Crystal  System  Method  Remark  Result
thermal ALD of Ru on Ru(0001) from RuCl4, then O2, then NH3  doses: 10 Pa for 2 s then 100 Pa for 10 s then 100 Pa for 10 s, with 5 s purges  a mean-field microkinetic model on rev-vdW-DF2 (worse than guessing on published processes)  this model missed its lab check; by-products leave only because the model's crowding weakens their binding; unlimited, CVD-like growth from an endless supply of gas, with solid RuO2 favoured; the outcome rests on a by-product's vapour pressure, which is very unsure  net growth per cycle (GPC) of Ru at 400 °C 18 atoms/nm²
RuF5–purge–SiH3CH3–purge sequence for thermal atomic layer deposition of RuSi on RuSi(110) (CsCl prototype, Ru/Si surface termination)  doses: 10 Pa for 2 s then 100 Pa for 10 s, with 5 s purges  a mean-field microkinetic model on optB88-vdW//rev-vdW-DF2 (worse than guessing on published processes)  this model missed its lab check; some by-products' volatility is assumed; saturation is unsure, as dense layers rebuild the surface; no growth of RuSi, with solid C favoured; that may be false, as this functional puts deposition too far uphill  net growth per cycle (GPC) of Ru at 300 °C 0.00 atoms/nm²; net growth per cycle (GPC) of Si at 300 °C 0.00 atoms/nm²; net growth per cycle (GPC) of Ru at 400 °C 0.00 atoms/nm²; net growth per cycle (GPC) of Si at 400 °C 0.00 atoms/nm²